Calculated properties

crystal, symmetry, theory, energy relative to the C2/m structure [meV/atom]
bridgmanite (MgSiO3), Pnma, PBEsol, -55.05
CaIrO3-type Ga₂O₃, Cmcm, PBE, 249.5